CdCuO2 in R3m was studied in GGA-PBE (remark: doubtful), where its minimum distance from Cu to its nearest neighbors equals 1.972 angstrom. Ag3Cu3Sn2 in Pm was studied in r²SCAN, where its minimum distance from Cu to its nearest neighbors equals 2.583 angstrom and its largest Cu–ligand distance in the first coordination shell equals 3.450 angstrom. Within GGA-PBEsol, PtCuAl2 in P2_1 is found to have a minimum distance from Cu to its nearest neighbors of 2.516 angstrom and a largest Cu–ligand distance in the first coordination shell of 3.034 angstrom. Within GGA-PBE, TaCu in C2/m is found to have a minimum distance from Cu to its nearest neighbors of 2.379 angstrom and a largest Cu–ligand distance in the first coordination shell of 3.227 angstrom. Ag2CuSn in Pm was studied in GGA-PBEsol, where its minimum distance from Cu to its nearest neighbors equals 2.703 angstrom and its largest Cu–ligand distance in the first coordination shell equals 3.055 angstrom. Co9Ag2Cu in Pm was studied in GGA-PBEsol, where its minimum distance from Cu to its nearest neighbors equals 2.426 angstrom and its largest Cu–ligand distance in the first coordination shell equals 2.825 angstrom. Cu2CdSnO4 in P-3m1 was studied in PBE+D3(BJ) (remark: doubtful), where its minimum distance from Cu to its nearest neighbors equals 2.036 angstrom and its largest Cu–ligand distance in the first coordination shell equals 2.036 angstrom. Within GGA-PBEsol, Ni3Ag2CuSn2 in Pm is found to have a minimum distance from Cu to its nearest neighbors of 2.573 angstrom and a largest Cu–ligand distance in the first coordination shell of 2.791 angstrom.